| crystal | case | theory | Hf-N distance (bond that the reaction breaks) [Å] | Hf-N Mayer bond order (bond that the reaction breaks) | Al-H distance (bond that the reaction breaks) [Å] | Al-H Mayer bond order (bond that the reaction breaks) | Hf-H distance (bond that the reaction forms) [Å] | Hf-H Mayer bond order (bond that the reaction forms) |
|---|---|---|---|---|---|---|---|---|
| an intermediate of the gas-phase ligand exchange Hf(N(CH3)2)3Cp + AlH3 → HfH(N(CH3)2)2Cp + AlH2(N(CH3)2) | singlet, with both the old and the new bonds | ωB97X-D3(BJ) | 2.27 | 0.52 | 1.66 | 0.58 | 2.11 | 0.36 |